First-principles data

hybrid DFT (HSE06) gives YRh2B2C (space group I4/mmm) (r2SCAN structure) an average Fermi velocity of 7.60 ×10⁵ m/s.
harmonic transition-state theory on r2SCAN+rVV10//rev-vdW-DF2 gives the reaction Mo(acac)* + O* → Mo(CH3C(O)CHC(CH2)O)* + OH* on Mo(321) (acac: acetylacetonate) (remark: the same calculation in rev-vdW-DF2 missed its lab check on barriers; the barrier may be too low, as DFT didn't follow the whole path) a log10 of the forward rate coefficient in s⁻¹ per surface site at 200 °C, for unit coverages of the reactants of 0.0, a log10 of the forward rate coefficient in s⁻¹ per surface site at 300 °C, for unit coverages of the reactants of 2.1, a log10 of the forward rate coefficient in s⁻¹ per surface site at 400 °C, for unit coverages of the reactants of 3.6 and a base-10 logarithm of the per-site reverse rate constant in s⁻¹ at 300 °C and unit coverages of 2.5.
LAK + Boltzmann transport with a constant mean free path gives the Zr-Au compound Zr$_2$Au (space group I4/mmm) (r2SCAN-relaxed structure) (remark: the same calculation in r2SCAN missed its lab check; the lattice has imaginary phonons at 295 K in one or more functionals) an apparent carrier concentration from the magnitude of the mean Hall coefficient at 295 K of 1.30 ×10²² cm⁻³ and a 295 K Hall mobility per nm of MFP of 2.34 cm²/(V s).
r2SCAN+rVV10 gives adsorbed OH on a bare β-Ga$_2$O$_3$ (010) surface (molecular adsorption, coverage 0.73 nm⁻²) (remark: not checked against measurements; the gap nearly closes, so it's sensitive to the cell and method; the surface is metastable, as it has a lower form) a ΔE$_{ads}$ (negative means binding) of -3.30 eV.